PdS5 (C2/m) | r2SCAN meta-GGA (remark: doubtful: it relaxed to a cell whose proportions differ from the given one's by over 8%) | conduction-band effective mass: 0.33 m₀
HfZr3O8 (P1), -0.75% isotropic strain within the (001) plane | r2SCAN meta-GGA (remark: doubtful) | conduction-band effective mass: 1.92 m₀
Li2ZnBr2I2 (P1), uniaxial strain ε = +1% along [010] | DFT (PBEsol) | conduction-band effective mass: 0.36 m₀
CsAuSe2 (P4/mbm), at 1.5 GPa | AK13 | conduction-band effective mass: 0.81 m₀
β-lead(II) oxide (Pbcm), uniaxial strain ε = +0.8% along [001] | GLLB-SC | conduction-band effective mass: 0.42 m₀
C12H4I4Te2S4 (P-1) | HSE06+D3(BJ) | conduction-band effective mass: 0.62 m₀
C6Al2Cl10N2S4 (P-1), +2% uniaxial strain along [001] | r²SCAN+D3(BJ) (remark: doubtful) | conduction-band effective mass: 2.31 m₀
Mg6SeS2Te3 (P31m) | DFT (PBEsol) | conduction-band effective mass: 0.22 m₀
Zn5In2S8 (I-4m2), uniaxial strain ε = -0.8% along [110] | r2SCAN meta-GGA | conduction-band effective mass: 0.20 m₀
ScZrTaO6 (P-31c), at the lattice parameters of ScTiTaO6 | HLE17 (remark: doubtful) | conduction-band effective mass: 1.63 m₀
monoclinic AgCNS, uniaxial strain ε = -3% along [100] | DFT (PBEsol) (remark: doubtful: it relaxed to a cell whose proportions differ from the given one's by over 8%) | conduction-band effective mass: 0.51 m₀
MgCu2GeSe4 (I-42m) | r2SCAN meta-GGA | conduction-band effective mass: 0.09 m₀
Cs2Na2HgSb2 (R-3m) | HSE06 hybrid DFT | conduction-band effective mass: 0.27 m₀
C10H12P2O4 (P-1) | HSE06+D3(BJ) | conduction-band effective mass: 1.45 m₀
C12H10Br2ZnN2O4 (P-1) | rVV10 | conduction-band effective mass: 2.71 m₀
MgLa2ZrO6 (R-3), +1% isotropic strain within the (0001) plane | r2SCAN meta-GGA | conduction-band effective mass: 2.10 m₀
BiGaWO6 (P312) | DFT (PBEsol) | conduction-band effective mass: 0.68 m₀
C4OS5 (Pc), 2 GPa | rVV10 | conduction-band effective mass: 1.59 m₀
As2S2Se (R3m) | LAK | conduction-band effective mass: 0.19 m₀
thortveitite-type In2Ge2O7 (C2/m), +1.5% shear strain between [001] and [010] | r²SCAN-L | conduction-band effective mass: 0.25 m₀
cobalt phosphosulfide (CoPS) (Pmn2_1) | mBJ | conduction-band effective mass: 0.83 m₀
CaPbTl2Se2Br2 (R3m), +3.6% shear deformation between [0001] and [11-20] | optB88-vdW (remark: doubtful) | conduction-band effective mass: 0.53 m₀
Na2GaH5 (P4/mmm), at the lattice parameters of Na2AlH5 | N12 | conduction-band effective mass: 0.39 m₀
BiTlF6 (Fm-3m), uniaxial strain ε = +1.2% along [001] | DFT (PBEsol) | conduction-band effective mass: 0.40 m₀